DFT results

- WBeO4N4 (No. 8): r2SCAN+rVV10 magnetic moment 0.00 μB/atom
- Ta3AuLu12O28 (No. 3): r2SCANh magnetic moment 0.00 μB/atom
- Al2S3 (Cc): HSE06+D3 magnetic moment 0.00 μB/atom
- Ta2TiCO2 (No. 6): DFT (r2SCAN) magnetic moment 0.00 μB/atom
- Zn8Cu16LaGe7S31Cl (No. 8): B3LYP magnetic moment 0.00 μB/atom
- Al2Ga4MnTa (No. 115): DFT (r2SCAN) magnetic moment 0.00 μB/atom
- HfBa3O5 (No. 38): DFT (r2SCAN) magnetic moment 0.00 μB/atom
- Ba2Y3Ge4 (Pnma): DFT (r2SCAN) magnetic moment 0.09 μB/atom
- Mn7CuSi16O40 (No. 1): r2SCAN+U magnetic moment 0.06 μB/atom
- CaBiZnO6As (No. 14): DFT (r2SCAN) magnetic moment 0.00 μB/atom
- Ga18In17GdAs36 (No. 115): r2SCAN+rVV10 (remark: the magnetic order is undecided) magnetic moment 0.10 μB/atom
- Ag2WV4Ti (No. 129): DFT (r2SCAN) (remark: the magnetic order is undecided) magnetic moment 0.00 μB/atom
- GaY4Se8 (No. 216): r2SCAN+rVV10 magnetic moment 0.00 μB/atom
- PtTi3HfB7 (No. 164): DFT (r2SCAN) magnetic moment 0.00 μB/atom
- Pr2SnS5 (Pbam): DFT (r2SCAN) (remark: 4f moments left out) magnetic moment 0.00 μB/atom
- Ti8C3N4 (No. 212): DFT (r2SCAN) magnetic moment 0.00 μB/atom
- Cr2PtO6 (No. 136): DFT (r2SCAN) magnetic moment 0.44 μB/atom
- Sc3AsTe (Pnma): DFT (PBEsol) magnetic moment 0.00 μB/atom
- scheelite-type ZnCaF4: r2SCAN+rVV10 magnetic moment 0.00 μB/atom
- IrY14Li2O14I18Cl (No. 2): DFT (r2SCAN) magnetic moment 0.00 μB/atom
- Ta3Hf5NaSb4S24 (No. 149): DFT (r2SCAN) magnetic moment 0.00 μB/atom
- GaCaSiN3 (No. 26): DFT (r2SCAN) magnetic moment 0.00 μB/atom
- PtCa4 (No. 139): DFT (r2SCAN) magnetic moment 0.00 μB/atom
- HgBa2Se2 (No. 129): r2SCAN+rVV10 magnetic moment 0.00 μB/atom